Computed values

HISS gives an O interstitial near the Al2O3/Al0.25Ga0.75N(0001) interface (3.8 Å into the amorphous Al2O3 from interface 1, the Ga face, (0001), of Al0.25Ga0.75N against Al2O3, bonded to 2 Al + 1 O at charge 0, bonded to 3 Al at charge -2) (remark: one site in one model; shallow levels aren't counted) a stable charge with the Fermi level at the VBM of Al0.25Ga0.75N of 0.00 e and a stable charge with the Fermi level at the CBM of Al0.25Ga0.75N of -2 e.
TASK predicts that interstitial H near the interface of SiO2 on the polar faces of Al0.25Ga0.75N (3.6 Å into the amorphous SiO2 from interface 1, the metal face, (0001), of Al0.25Ga0.75N against SiO2, bonded to 1 O at charge +1, bonded to 1 Si at charge -1) (remark: one site in one model; shallow levels aren't counted; the defect moves or rebonds away from this site; its depth differs with its charge) has a stable charge with the Fermi level at the VBM of Al0.25Ga0.75N of 1 e and a stable charge with the Fermi level at the CBM of Al0.25Ga0.75N of -1 e.
HSE06 predicts that a V_N–F complex near the Si3N4/polar Al0.25Ga0.75N interface (1.2 Å into the amorphous Si3N4 from interface 1, the metal face, (0001), of Al0.25Ga0.75N against Si3N4) (remark: one site in one model; shallow levels aren't counted) has a stable charge with the Fermi level at the VBM of Al0.25Ga0.75N of 2 e and a stable charge with the Fermi level at the CBM of Al0.25Ga0.75N of 0.00 e.